Simulation summary

r2SCAN+rVV10 gives Zn₃Al₂Ge₃P₈ (I4̄3m) a density of 3.71 g/cm³, an energy above competing phases of 67 meV/atom and a cohesive energy of 3.64 eV/atom.

r2SCAN meta-GGA gives Ba₈Ta₁₅TcO₄₇F (P1) a density of 6.89 g/cm³, an energy above competing phases of 30 meV/atom and a cohesive energy of 7.04 eV/atom.

r2SCAN meta-GGA gives srebrodolskite (dicalcium ferrite) a formation energy of -2.42 eV per atom. In experiments on it, the formation enthalpy is -511.3 kcal/mol (298 K).

r2SCAN meta-GGA gives KLaFe₄Co₂ (Amm2) a formation energy of 0.47 eV per atom.

r2SCAN meta-GGA predicts that Pm₂SeO₆ (P2₁/c) has a volume of 13.0 Å³ per atom.

r2SCAN meta-GGA predicts that V₂Mo₂O₁₁ (P1̄) has a calculated least direct gap of 1.74 eV.

r2SCAN+rVV10 gives the (101) surface of PbCdBr4 (P212121) a surface energy of 0.24 J/m².

DFT (PBEsol) gives Zr₁₉O₄N₁₇ (P3m1) a magnetic moment of 0.00 μB per atom.